Simulation summary

rev-vdW-DF2 run on 4H-SiC(0001) surface with each topmost Si atom terminated by one OH group, band of the Si-O stretch of OH bonded to Si (mixed with the motion of the slab's own bonds; 2 modes per cell) at the reacting site before the step O-H* + SiMe3(NMe2) → O-SiMe3* + HNMe2, computational cell 1.0 nm² in area (remark: an idealized termination) finished: average length of the stretching bonds = 1.670 Å
PBEsol (partly with r2SCAN force constants) + T-matrix and Boltzmann transport run on hexagonal gallium nitride, gallium-site platinum, neutral charge state, spin moment 3 μB, defect density 1×10²⁰ cm⁻³, orientationally averaged (remark: the same calculation in r2SCAN missed its lab check; leaves out scattering by the defect's spin or reorientation) finished: κL at 200 K = 117 W m-1 K-1, κL at 400 K = 73.4 W m-1 K-1, κL at 600 K = 54.5 W m-1 K-1
PBE0-D3(BJ)/SMD//B3LYP-D4 with no outer waters run on aqueous conversion of [Fe(NO3)(H2O)5]²⁺ (pentagonal bipyramidal, sextet, ligand bound by 2 O) to [Fe(NO3)(H2O)4]²⁺ (octahedral, sextet, ligand bound by 2 O), balanced by liquid water; ligand, in any protonation state: nitrate (remark: not checked against measurements) finished: Gibbs energy change under standard-state conditions at 25 °C = 13.5 kJ mol⁻¹
r2SCAN+rVV10 run on 180° domain wall parallel to (11-20) in Zn0.583Mg0.417O (wurtzite, P6_3mc), {11-20} inversion domain boundary, 240 sites, one random draw of the alloy disorder (remark: not checked against measurements) finished: DW energy = 192 mJ/m², average barrier to domain-wall displacement by one step with the wall constrained to stay planar = 129 mJ/m²
HSE06 (partly with r2SCAN force constants) + T-matrix and Boltzmann transport run on cubic boron nitride, boron-site magnesium, defect conc. 1E20/cm3, q = +1, 2 unpaired e⁻, excl. free-carrier scattering (remark: the same calculation in r2SCAN missed its lab check on dopants that give free carriers; leaves out scattering by the defect's spin or reorientation; rough, as its spin state depends on the k-points) finished: mean phonon-defect scattering rate at 3 THz (mass perturbation only) = 0.026 ns⁻¹, mean phonon-defect scattering rate at 4 THz (mass perturbation only) = 0.087 ns⁻¹, mean phonon-defect scattering rate at 6 THz (mass perturbation only) = 0.53 ns⁻¹, mean phonon-defect scattering rate at 8 THz (mass perturbation only) = 2.2 ns⁻¹, mean phonon-defect scattering rate at 12 THz (mass perturbation only) = 29 ns⁻¹, mean phonon-defect scattering rate at 16 THz (mass perturbation only) = 69 ns⁻¹
harmonic transition-state theory on optB88-vdW//rev-vdW-DF2 run on the reaction CH3CHNCH3* → CH3CNCH3* + H* on Ni/Si-terminated NiSi(111) (remark: the same calculation in rev-vdW-DF2 missed its lab check on barriers) finished: 200 °C forward rate constant, log10(k/s⁻¹) = 7.5, 300 °C forward rate constant, log10(k/s⁻¹) = 8.5, 400 °C forward rate constant, log10(k/s⁻¹) = 9.3, base-10 logarithm of the per-site reverse rate constant in s⁻¹ at 300 °C and unit coverages = 6.2, log10 of the reactive sticking probability at 300 °C = 0.0
RPBE//rev-vdW-DF2 run on CH3CH2CHC* dissociation to CH3CHCHC* + H* at the (10-11) surface of ruthenium finished: Ea from the adsorbed reactant = 0.36 eV
HSE run on B-tantalum pentoxide, interstitial copper atom (remark: a lower state may be missing; less sure for a partly filled d or f shell; the host's gap is unsure; this method missed its lab check) finished: charge-state transition level (3+/2+) referenced to the VBM = 0.93 eV, charge-state transition level (3+/2+) under the CBM = 3.83 eV, charge-state transition level (2+/+) referenced to the VBM = 2.62 eV, charge-state transition level (2+/+) under the CBM = 2.14 eV
r2SCAN+rVV10 run on one Ni atom on free-standing monolayer 1H-WSe2 with one Se vacancy in the upper face, where it lands from below finished: Bader charge of Ni = 0.23 e, Hirshfeld spin moment of Ni = 0.00 μ_B, total magnetization = 0 μ_B, nearest-neighbour Ni–Se distance = 2.20 Å, nearest-neighbour Ni–W distance = 2.54 Å
HSE06 on r2SCAN geometries run on a-InGaZnO (In:Ga:Zn = 1:3:2), Ga atom (bonded to 4 O at 1.78 to 1.94 Å), quenched sample no. 2, free of defects (remark: such values missed their lab check; a learned potential made the glass) finished: quadrupole interaction constant C_Q of the ⁷¹Ga nucleus = -24.7 MHz
PBE0-D3(BJ) run on gas-phase reaction AlH2(SH) → AlH + H2S (remark: not checked against measurements) finished: ΔH‡ (298 K), one step = 262.9 kJ mol⁻¹, single-step entropy of the transition state relative to the reactants at 298 K and 1 bar = 9 J/(mol K)
HSE06 on r2SCAN geometries run on amorphous InGaZnO4, O atom (bonded to 2 In, 1 Ga and 1 Zn; 2.46 Å from the defect) at an O vacancy holding one H (charge -1; as H on metal; the missing O was bonded to 3 In and 1 Ga; nearest metals Ga at 2.0 Å, Ga at 2.2 Å, In at 2.3 Å, In at 2.3 Å and In at 2.9 Å) (remark: such values missed their lab check; a learned potential made the glass; metals trap two of the electrons, and in HSE06 such forms are almost never as stable as charge +1; includes a lasting rearrangement of the glass) finished: C_Q(¹⁷O) = -2.72 MHz
HSE run on alpha-quartz silica, interstitial fluorine atom next to silicon-site germanium, charge 0, spin 1/2, about C1 symmetry, nucleus: F with 1 Ge at 1.82 Å and 1 O at 2.02 Å, part of the defect, 2.02 Å from the atom with the most spin (remark: HSE06, which gave the structure, may spread the hole too far; in a test radical the isotropic part was over 25% off the all-electron value) finished: isotropic ¹⁹F hyperfine coupling constant = 292 MHz, ¹⁹F dipolar hyperfine coupling T (A∥ = A_iso + 2T) = 469 MHz
(RPA+rSE)@PBEsol//r2SCAN+rVV10 run on reconstructed bare β-Si3N4(0001) after substitution of Cl for N (0.7 N sites per nm², 3 Cl per site), reaction N(surface) + 3 HCl(g) → 3 Cl(surface) + NH3(g), periodic surface cell, 1.50 nm² in area (remark: not checked against measurements; a rebuilt layer, which a real surface needn't reach; its edge-sharing tetrahedra may be unusually reactive) finished: ΔEr averaged over coverage from 0 to this value = -6.12 eV
DD-PBE0 on HSE06 geometries run on alpha-alumina in R-3c, oxygen-site vacancy next to aluminum-site silicon, charge -2, spin 1/2, about C1 symmetry, nucleus: Al with 5 O at 1.79 to 2.16 Å, 2.33 Å from the atom with the most spin finished: ²⁷Al CQ = -15.3 MHz, Voronoi spin population of the atom = 0.051 electrons
vdW-DF2 run on Se(SiMe3)2 adsorbed on bare Cu(111), molecular adsorbate, areal density 0.67 nm⁻² (remark: the same calculation in r2SCAN+rVV10 missed its lab check; at best metastable, as a reacted form is lower in r2SCAN+rVV10) finished: E_ads (negative for stable adsorption) = -0.74 eV
transition-state theory on r2SCAN+rVV10 run on OH-passivated Si(111) with one OH per outermost Si atom, etch step (*Si)3Si(OH) + HCl(g) → (*Si)3SiCl + H2O(g) (HCl replacing OH), simulation box with 1.15 nm² in-plane area (remark: this method missed its lab check on barriers; a higher saddle may lie on the way; a lower path may exist; the saddle covers only a later part of the step) finished: log10 of the reaction rate per free site in s⁻¹ from the gas phase at 1 Torr and 25 °C = -0.8, log10 of the reaction rate per free site in s⁻¹ from the gas phase at 1 Torr and 250 °C = 0.3, log10 of the reaction rate per free site in s⁻¹ from the gas phase at 1 Torr and 600 °C = 1.0, log₁₀ k at 25 °C (barrier crossing from the start of the path, k in s⁻¹) = 1.1, log₁₀ k at 250 °C (barrier crossing from the start of the path, k in s⁻¹) = 6.1, log₁₀ k at 600 °C (barrier crossing from the start of the path, k in s⁻¹) = 8.8
r²SCAN run on Ir/TiN/Ir sandwich with fcc (111) metal and a 15-plane, N-terminated B1 TiN(111) interlayer, layers given from bottom to top, coincidence supercell of 16:13:16 surface cells, strain ≤ 0.5%, close-packed directions rotated by 14° then 14° from one crystal to the next, leads in twin orientation (remark: an idealized interface; a lower structure may exist) finished: Q_Bader/A of the lower Ir = 3.3 e/nm², Bader charge per area on the TiN (positive = electron deficit) = -6.4 e/nm², top Ir net Bader charge per unit interface area = 3.1 e/nm²
scalar-relativistic LDA run on isolated O⁰–V⁰ atom pair, lowest state found, E(AB) − E(A) − E(B) (remark: not checked against measurements) finished: pair interaction energy at an interatomic distance of 0.125 Å = 9180.1 eV, pair interaction energy at an interatomic distance of 0.15 Å = 6703.3 eV, pair interaction energy at an interatomic distance of 0.2 Å = 3859.9 eV, pair interaction energy at an interatomic distance of 0.25 Å = 2391.7 eV, pair interaction energy at an interatomic distance of 0.3 Å = 1578.3 eV, pair interaction energy at an interatomic distance of 0.35 Å = 1099.2 eV
r2SCAN+rVV10 run on amorphous SiN:H containing 20 at.% hydrogen (modeled as Si44N62H26), one Ne atom, at the migration bottleneck of one model cell, inside a ring containing 9 Si and 9 N, centre 1.43 Å from the nearest atom of the guest-free glass, minimum guest–host distance 1.96 Å (Ne–H) (remark: not checked against measurements; the glass is a bond-switching model) finished: Ea for permeation (highest transition state on the easiest route through the glass vs. the free gas) = 0.85 eV, migration barrier from the lowest-energy site to the highest saddle point on the most favorable path through the glass = 0.92 eV, zero-point energy correction to the permeation barrier = 0.03 eV
HSE06 on r2SCAN geometries run on amorphous In-Ga oxide (In:Ga = 3:1), O atom (bonded to 3 In; 3.36 Å from the defect) at interstitial H (charge -1; as H on metal; nearest metals In at 1.9 Å, In at 2.0 Å, In at 3.2 Å, In at 3.4 Å and In at 3.5 Å) (remark: such values missed their lab check; a learned potential made the glass; usually not the lowest form at this charge) finished: C_Q(¹⁷O) = 5.35 MHz
optB88-vdW//rev-vdW-DF2 run on CFC(O)O* dissociation to CC(O)O* + F* at the (111) surface of iridium (remark: the same calculation in rev-vdW-DF2 missed its lab check) finished: Ea from the adsorbed reactant = 0.55 eV
one-shot HSE06 on r2SCAN+rVV10 orbitals and geometries run on free-standing (001) slab of polar orthorhombic (Pca21) HfO2 with 6 cation layers, c polar, 52 Å² 1×2 cell, 2 × (OH⁻ on the P+ surface, H⁺ on the P− surface), 2 Sc replacing Hf in the outermost cation layer at P−, 1 oxygen vacancy per cell (remark: the same calculation in r2SCAN+rVV10 missed its lab check) finished: segregation energy from the film's middle (negative if favorable) = -0.266 eV per Sc
optB88-vdW//rev-vdW-DF2 run on reaction Co(tmeda)* → Co* + tmeda* on Si-terminated CoSi2(111), tmeda: tetramethylethylenediamine (remark: the same calculation in rev-vdW-DF2 missed its lab check) finished: Ea from the adsorbed reactant = 0.60 eV
r2SCAN-D4/SMD//B3LYP-D4 run on the aqueous cleavage of the Si-O bond of Si(CH3)(OH)2-OSiH3 (a cluster model of a low-k organosilicate) by acid hydrolysis with H3O⁺, 3 further explicit waters, etchant at 1 mol/L, associative path (remark: this method missed its lab check; probably too high, as the hydronium must stay beside the bond) finished: Gibbs free energy of activation ΔG‡ at 25 °C for the greatest climb from the reactants or any previously reached minimum = 85.2 kJ mol⁻¹, log10 of the Eyring rate constant per bond (s⁻¹) at 25 °C and 1 M etchant = -2.1
ωB97M-V/SMD//B3LYP-D4 with no outer waters run on aqueous conversion of [Zn(C3H4N2)(OH)(H2O)3]⁺ (trigonal bipyramidal, singlet, ligand bound by 1 ring N, protonated at ring N) to [Zn(C3H4N2)(OH)(H2O)2]⁺ (tetrahedral, singlet, ligand bound by 1 ring N, protonated at ring N), balanced by liquid water; ligand, in any protonation state: imidazole (remark: not checked against measurements) finished: Gibbs energy change under standard-state conditions at 25 °C = -3.0 kJ mol⁻¹
LAK on r2SCAN geometries run on amorphous gallium-zinc oxide (1:2 Ga:Zn), O atom (bonded to 4 Zn; 3.99 Å from the defect) at interstitial H (charge +1; as a hydroxyl; nearest metals Zn at 2.5 Å, Zn at 2.5 Å, Zn at 2.5 Å, Zn at 2.9 Å and Ga at 2.9 Å) (remark: such values missed their lab check; a learned potential made the glass) finished: C_Q(¹⁷O) = 2.50 MHz
B3LYP-D4/C-PCM with no outer waters run on [Zr(SO3)(OH)2(H2O)4] dissolved in water, dodecahedral, singlet, ligand bound by 2 O; ligand, in any protonation state: sulfite finished: shortest zirconium–ligand oxygen bond distance = 2.198 Å, longest bond length from Zr to the ligand's O = 2.241 Å, shortest distance from Zr to a coordinated hydroxide oxygen = 2.029 Å, longest Zr–OH bond length = 2.046 Å, shortest Zr–Ow bond distance = 2.350 Å, max. zirconium–water bond length r(Zr–Ow) = 2.395 Å
r²SCAN run on amorphous indium-gallium oxide (1:5 In:Ga), O vacancy (charge +1; the missing O was bonded to 4 Ga; nearest metals Ga at 1.9 Å, Ga at 2.2 Å, Ga at 2.3 Å, Ga at 2.4 Å and Ga at 3.5 Å) (remark: not checked against measurements; a learned potential made the glass; it may ionize in a larger cell; this form is never the stable one in HSE06) finished: overall ESR hyperfine broadening from In, Ga and H nuclei (standard deviation σ) = 80.0 mT, standard deviation of the complete electron paramagnetic resonance line shape from hyperfine coupling to all indium, gallium and hydrogen nuclei but the single largest contributor = 26.0 mT, normalized participation ratio of the spin density (~180-atom cell) = 0.043
LAK + Boltzmann transport with a constant mean free path run on Li2AgSn in Fm-3m, crystal structure from r2SCAN (remark: the same calculation in r2SCAN missed its lab check; the lattice has imaginary phonons at 295 K in one or more functionals) finished: ordinary RH (295 K, B → 0) = 0.963 ×10⁻¹⁰ m³/C
r²SCAN run on a-InGaZnO (In:Ga:Zn = 10:1:1), O atom (bonded to 3 In; 3.55 Å from the defect) at interstitial H (charge -1; as H on metal; nearest metals In at 2.0 Å, In at 2.0 Å, In at 2.5 Å, In at 3.0 Å and Zn at 3.1 Å) (remark: such values missed their lab check; a learned potential made the glass; usually not the lowest form at this charge) finished: C_Q(¹⁷O) = 4.03 MHz, electric field gradient asymmetry parameter = 0.34
ωB97M-V/SMD//B3LYP-D4 with 12 explicit outer waters and a learned potential's vibrations run on aqueous conversion of [Ta(O2)2(OH)3]²⁻ (pentagonal bipyramidal, singlet, ligand bound by 4 O) to [Ta(HO2)(O2)(OH)4]²⁻ (pentagonal bipyramidal, singlet, ligand bound by 3 O, protonated at O), balanced by liquid water; ligand, in any protonation state: peroxide (remark: not checked against measurements; unsure by about 10 kJ/mol) finished: Gibbs energy change under standard-state conditions at 25 °C = 3.0 kJ mol⁻¹